| crystal | symmetry | system | method | remark | result |
|---|---|---|---|---|---|
| Na$_{2}$LaSbSe$_{4}$ | P2/m, #10 | - | r²SCAN | - | harmonic mean of the directional hole effective masses 0.446 mₑ |
| CuNCO | Cm, #8 | - | revTPSS | - | calculated smallest direct gap 2.640 eV |
| LuWO$_{4}$ | C2/c, #15 | - | vdW-DF | doubtful: it includes the strain energy of another functional's geometry | heat of formation -2.8 eV atom⁻¹ |
| Nb4Co3Ni3Cu2 | Pm | +1.6% biaxial strain in the (001) plane, other dimensions held | GGA-PBEsol | - | calculated band gap E$_{g}$ 0.0 eV |